mBJ predicts that AlSb (aluminium antimonide) ((110) plane strained biaxially by +1.5%) has an electron effective mass of 0.20 m₀. When unstrained AlSb (F-43m) is measured, the electron mass is 0.3 m_e (mean value).
non-SCC DFTB+LJ (tight binding) predicts that h-boron nitride (#194) (biaxially strained by +3% in the (0001) plane, cell otherwise fixed) has an electron effective mass of 0.63 m₀.
DFT (r2SCAN) gives SrCaSn2O6 (P4/mmm) an electron effective mass of 0.24 m₀.
DFT (PBEsol) gives K5SnAs3 (P21/c) (+1% biaxial strain in the (001) plane) an electron effective mass of 0.13 m₀.
revPBE+D3(BJ) predicts that Rb2PbSnCl6 (#123) has an electron effective mass of 0.23 m₀.
optB88-vdW predicts that ordered W0.5Mo0.5S0.25Se1.75 (#156) (remark: doubtful) has an electron effective mass of 0.69 m₀.
GFN1-xTB (tight binding) predicts that ZrTi3O8 (C222) (remark: doubtful) has an electron effective mass of 1.25 m₀.
GLLB-SC predicts that ordered W0.5Mo0.5SSe (#6) (biaxially strained by -4.5% in the (001) plane, cell otherwise fixed) (remark: doubtful) has an electron effective mass of 0.42 m₀.
DFT (PBEsol) predicts that CaLa2Se4 (#122) has an electron effective mass of 0.50 m₀.
r²SCAN+rVV10 gives an atomically thin sheet of Hf2ZrS2Se4 (in-plane uniaxial ε = +2.25%, ⊥ shortest lattice translation) (remark: doubtful) an electron effective mass of 0.44 m₀.
DFT (LDA) gives ordered Mg0.125Zn0.875O (#6) (-1.6% axial strain in the [010] direction) an electron effective mass of 0.18 m₀.
DFT (PBEsol) predicts that B1 sodium bromide (biaxially strained by -3.6% in the (001) plane, cell otherwise fixed) has an electron effective mass of 0.30 m₀.
DFT (PBEsol) predicts that Ga3AlO6 (Cm) (-1.5% biaxial strain in the (001) plane, other dimensions held) has an electron effective mass of 0.28 m₀.
optB88-vdW gives GaInO3 (#161) ((0001) plane strained biaxially by +3%) an electron effective mass of 0.14 m₀.
rev-vdW-DF2 predicts that Ge2Y2Te5 (#164) has an electron effective mass of 0.18 m₀.
DFT (PBE) gives MgTe3 (#113) an electron effective mass of 0.20 m₀.